Task: estimate the DFT-PBE result for InGaAlP3(11-20) [P3m1, No. 156] (t_film = 4.0 Å).
Answer: ionization energy 5.60 eV

Task: estimate the DFT-PBE result for SnGeSi4N8 [Pm].
Answer: lattice constant a 7.946 Å, lattice constant b 3.039 Å and lattice constant c 7.974 Å

Q: What does DFT-HSE06 give for rocksalt BaTe(110) (t_film = 9.8 Å)?
A: The electron affinity is 2.21 eV.
In the lab, BaTe (cubic, Fm-3m) shows an electron affinity of 1.43 eV (298 K).

Task: estimate the DFT (LDA) result for zincblende Si0.5Ge0.5.
Answer: volume 20.6 Å³/atom